One H2O molecule in BPSG dielectric containing three boron and two phosphorus atoms per 14 silicon atoms (represented by Si28B6P4O75) (at the limiting constriction of one cell, ringed by 8 Si, 2 B, 1 P and 11 O atoms, centre 2.04 Å from the nearest atom of the unperturbed matrix, nearest contact H–O at 1.58 Å) was studied in r2SCAN+rVV10 (remark: the glass is a bond-switching model; a lower path may be missing), where its jump length across the barrier equals 4.3 Å, its largest net atomic displacement in the glass network on barrier crossing equals 0.5 Å, its diffusion barrier of that individual hop from its less stable site, with coarser settings equals 0.50 eV and its migration energy Em for that individual jump from its deeper side, computed with coarser settings equals 0.56 eV.

Within HISS, the V_O–V_O pair in β-gallium oxide (#12) (at O sites with 3 Ga neighbors (average 1.91 Å) and 3 Ga neighbors (average 1.87 Å), spin moment 1 μB in the +3 charge state and 0 μB in the +2 charge state, with the +3 charge state in a metastable structure) (remark: one charge is never the lowest (negative U); the pair isn't bound at some charges; the host also self-traps holes; such barriers missed their lab check, and real ones can be far lower) is found to have a classical barrier to hole trapping by the defect in charge state +2, from configuration-coordinate curves of 0.00 eV and an Eb (Marcus), hole capture, q = +2 of 0.00 eV.